DFT results

- orthorhombic Co₄MnTh(100) surface (space group Cmmm, #65): r2SCAN WF 3.8 eV
- L12 AgCu₃: r2SCAN total magnetic moment per atom 0.0 Bohr magnetons per atom